Calculated properties

crystal; space group; system; theory; remark; result
gaseous As(NH2)(OtBu)2⁻; -; doublet, anion of: aminobis(tert-butoxy)arsine; ωB97X-D3(BJ); the ion is at best metastable; "q_Hirshfeld(As) 0.17 e; Hirshfeld charge of the amido ligand -0.17 e; Hirshfeld charge on each tert-butoxo ligand -0.50 e; Hirshfeld spin population on the As atom 0.71; Hirshfeld spin population of the amido group 0.11; Hirshfeld spin population on each tert-butoxo ligand 0.09"
α-cristobalite SiO2(101) with 4.9 single silanols per nm²; -; "reaction O-ZnMe* + O3 → O-Zn(OOOMe)* (oxidant's insertion; following O-H* + ZnMe2 → O-ZnMe* + CH4; the grafted Zn is bonded to one O of the surface), 1.63 nm² cell"; rev-vdW-DF2//r2SCAN+rVV10; "not checked against measurements; its electronic state is in doubt; the surface has already gained unpaired spins"; reactant adsorption energy (negative if bound) -0.40 eV
molybdenum mononitride (MoN); Pnma; Fe diffusing by the vacancy mechanism, on Mo's site, paired with a vacancy of Mo, axes b < c < a, rich limits set by the pure elements or spontaneous vacancies, ignoring other compounds; optB86b-vdW on r2SCAN geometries; "the same calculation in r2SCAN missed its lab check; the perfect host can distort, which makes this less sure; diffusion in real samples may be far faster"; "diffusion activation energy at the equilibrium vacancy concentration under Mo-rich conditions 3.42 eV; diffusion activation energy at the equilibrium vacancy concentration under N-rich conditions 2.34 eV"
Si–N bond cleavage in the silicon nitride cluster model Si(NHSiH3)(OH)2-NHSiH3 by F⁻ with NH4⁺ in aqueous solution; -; 3 further explicit waters, etchant at 1 mol/L, its parts already together, associative path; r2SCAN-D4/SMD//B3LYP-D4; "this method missed its lab check; ωB97M-V's Si-N barriers are far below those from measured etch rates"; "Gibbs energy of activation at 25 °C taken as the largest increase from the reactants or any preceding minimum 40.4 kJ/mol; common logarithm of the transition-state theory (TST) rate per bond per second with 1 molar pre-associated etchant at 25 °C 5.7"
hydroxylated monoclinic HfO2(001), with 7.6 bridging OH per nm², then modified (added HF: 0.9 per nm²); -; recoil ejection of F from the surface, kick along the outward normal to the F atom, which has 1 F-Hf bond to the surface and lies 0.08 Å below the highest atom, 1.06 nm² cell at 0 K, one trajectory after a recoil of 8.409 eV; r2SCAN molecular dynamics; the fragment may still share charge with the slab where its flight was stopped; restoring force on the fluorine atom at t = 50.67 fs 0.69 eV/Å
wurtzite GaN; P63mc; Pt on Ga's site, charge +1, spin 1, about Cs symmetry, nucleus: N with 3 Ga at 1.94 to 1.99 Å and 1 Pt at 2.03 Å, 2.03 Å from the atom with the most spin, mean of 2 alike; hybrid DFT (HSE06); the ground state is unsure; "¹⁴N principal hyperfine coupling constant (smallest in magnitude) 3.72 MHz; ¹⁴N A-tensor eigenvalue of intermediate magnitude 8.06 MHz; A(¹⁴N) principal value (largest in magnitude) 19.7 MHz; core polarisation term of the ¹⁴N isotropic HFCC -6.20 MHz"
amorphous In-Ga-O with In:Ga = 2:1; -; "O atom (bonded to 3 In and 1 Ga; 2.73 Å from the defect) at an O vacancy with one H 2.8 Å away (charge -1; as H on metal; the missing O was bonded to 2 In and 2 Ga; the metals nearest to the vacant site are In at 1.8 Å, Ga at 1.9 Å, In at 2.2 Å, Ga at 2.5 Å and Ga at 3.6 Å)"; HSE06 on r2SCAN geometries; "such values missed their lab check; a learned potential made the glass; metals trap two of the electrons, and in HSE06 such forms are almost never as stable as charge +1; includes a lasting rearrangement of the glass"; ¹⁷O quadrupole coupling constant (C_Q) 3.46 MHz
pristine copper (111) substrate; -; "C atom (in C8H24N4Ta; bonded to 3 H and N; one of 8 alike) of the adsorbed product of the step Ta(NMe2)5 → Ta(NMe2)4* + NMe2*, coverage 1.14 per nm²"; r2SCAN ΔSCF on r2SCAN+rVV10 geometries; "not checked against measurements; the product may have lower forms"; initial-state part of the C 1s shift (relative to C bonded to 3 H and N in gaseous Ta(NMe2)5, after adding the adsorbate-free surface's work function) 2.36 eV